Computed values

When the ligand transfer F* + SOCl2 → Cl* + SOFCl, which hands Cl to a top Zr atom (originally bonded to 6 F) on (-111) surface of β-ZrF4 (1.80 nm² supercell) is calculated with rev-vdW-DF2//r²SCAN+rVV10 (remark: r2SCAN+rVV10 missed its lab check on barriers; includes a rearrangement after desorption; the barrier may be largely the molecule's release from another site), the overall barrier (largest rise from any state to a later one, desorption included) is 1.34 eV.

When S diffusion into the Cu(100) surface (S at 1.7 atoms/nm², initial state the most stable surface site, final state the most stable site 2.15–4.3 Å beneath the surface) is calculated with rev-vdW-DF2 (remark: not checked against measurements; the saddle leads to a state with a displaced host atom), the overall barrier (without zero-point energy) is 4.24 eV, the zero-point correction to the barrier is 0 eV and the rate prefactor (300 °C) is 2.6e+12 s⁻¹.

We ran r²SCAN+rVV10 on the reaction O-H* + CrCp2 → O-Cr(C5H5)* + CpH (first ligand exchange) on α-cristobalite SiO2(101) with 4.9 single silanols per nm² (1.63 nm² cell) (remark: this method missed its lab check on barriers; a spin crossing wasn't calculated; the path ends above the lowest product, and the step's own rise may be far lower) and found that its overall barrier (largest rise from any state to a later one, desorption included) is 1.51 eV.

When the reaction O-H* + Cu(acac)2 → O-Cu(acac)* + Hacac (first ligand exchange) on hydroxylated monoclinic HfO2(-111), with 2.3 terminal OH and 2.3 bridging OH per nm² (1.31 nm² cell) is calculated with ωB97M-V//r²SCAN+rVV10 (remark: r2SCAN+rVV10 missed its lab check on barriers; a higher saddle may lie on the way; a lower path may exist), the overall barrier (largest rise from any state to a later one, desorption included) is 2.10 eV.

We ran HSE06-D3(BJ)//r²SCAN+rVV10 on the reaction O-H* + Sn(tBu)(NMe2)3 → O-Sn(tBu)(NMe2)2* + HNMe2 (first ligand exchange) on hydroxylated α-Al2O3(0001), with 15.3 bridging OH per nm² (1.37 nm² cell) (remark: r2SCAN+rVV10 missed its lab check on barriers; a lower path may exist; includes a rearrangement after desorption) and found that its overall barrier (largest rise from any state to a later one, desorption included) is 0.98 eV.

When H diffusion toward the bulk at the Si/Ti-terminated (131) face of TiSi2 in the C54 phase (axes a < b < c, the most weakly bound atom of an adsorbed layer of 9.5 H atoms/nm² (7 per cell), with the others left on the surface, from its most stable site up to 2.15 Å deep to that 2.15 to 4.3 Å deep) is calculated with RPBE on rescaled rev-vdW-DF2 geometries (remark: not checked against measurements), the overall barrier (without zero-point energy) is 0.46 eV.

We ran RPBE on rescaled rev-vdW-DF2 geometries on S migration (inward) at ScSi(010) (Sc termination) (in the c < a < b setting, S at 1.7 atoms/nm², going from its most stable surface site to its most stable site up to 2.15 Å beneath the surface) (remark: not checked against measurements; run without spin, though it may be magnetic; a whole plane shifted sideways, so it may depend on the slab's size; a lower route may have been missed; the saddle leads to a state with a displaced host atom) and found that its overall barrier (without zero-point energy) is 3.88 eV.